Simulation summary

At the r2SCAN level, the (110) surface of ScPtNiSn in F-43m (4.5 Å film) shows an average DOS within approximately ±0.2 eV of the Fermi level of 0.694 states/eV per atom.
At the PBEsol level, Ni4Si in I4/m shows an average DOS within approximately ±0.2 eV of the Fermi level of 1.106 states/eV per atom.
At the LDA level, intermetallic Sc₂IrPt in P4/mmm, #123 (remark: doubtful) shows an average DOS within approximately ±0.2 eV of the Fermi level of 0.472 states/eV per atom.
At the HISS level, a thin film exposing the (001) face of FeAs (iron arsenide) (thickness ~9 Å, P replacing the outermost As atoms) shows an average DOS within approximately ±0.2 eV of the Fermi level of 0.204 states/eV per atom, a spin polarization near EF of 43.55 % and a largest local spin magnetic moment μ_spin of 2.907 μB.
At the r2SCAN level, the (0001) surface of rhodium nickel silicide (Rh₄NiSi₂) in R3̄m, #166 (13.1 Å thick layer) shows an average DOS within approximately ±0.2 eV of the Fermi level of 0.726 states/eV per atom, a spin polarization near EF of -45.30 % and a largest local spin magnetic moment μ_spin of 0.857 μB.
At the PBEsol level, the (0001) surface of Mn (manganese) in P6₃/mmc, #194 (4.0 Å thick layer) shows an average DOS within approximately ±0.2 eV of the Fermi level of 1.333 states/eV per atom.
At the MS-PBEl level, CrB-type LaGa in Cmcm shows an average DOS within approximately ±0.2 eV of the Fermi level of 0.928 states/eV per atom and a Fermi velocity averaged over the Fermi surface of 2.295 10⁵ m/s.
At the r²SCAN+rVV10 level, the (010) surface of calcium aluminum silicide (Ca₃Al₂Si₂) in Immm, #71 (8.9 Å thick layer) (remark: doubtful) shows an average DOS within approximately ±0.2 eV of the Fermi level of 0.497 states/eV per atom.